## WMoS2Se2 [P-6m2, No. 187], -1.5% biaxial strain in the (0001) plane
PET-OMAD-S+D3(BJ) (machine-learned potential) results
E(ε) − E(0): 6.946 meV/atom
direction-averaged in-plane stress σip (positive for tension): -4.362 GPa

## FeNbSe4 [Cm, No. 8], +1% biaxial strain in the (100) plane
r²SCAN results
remark: doubtful: it includes the strain energy of another functional's geometry
E(ε) − E(0): -4.142 meV/atom